Simulation summary

alpha-cristobalite germanium dioxide, substitutional beryllium on the germanium site (Be_Ge), 1 in 8 by MGGAC -> calculated widest band gap in the vicinity of the Fermi level 2.942 eV, calculated gap between the highest occupied and lowest unoccupied levels 0.763 eV; vs expt.: undoped GeO2 (rutile, P42/mnm): band gap 4.68 eV
tetragonal Mo3Ta5 (P4/mmm, #123), neutral antisite molybdenum on the tantalum sublattice (Mo_Ta) (site 3 of 3), 32-atom cell, Mo-rich by DFT-HSE06 (remark: doubtful: it includes the strain energy of another functional's geometry) -> E_f -0.28 eV
TaGe2 (P6222), (11-20) surface, 9.1 Å film by DFT-PBEsol -> electron work function 4.20 eV
rhombohedral InRh2Ba (11-20) (R-3m, #166), 6.9 Å film by DFT-PBEsol -> electron work function 3.49 eV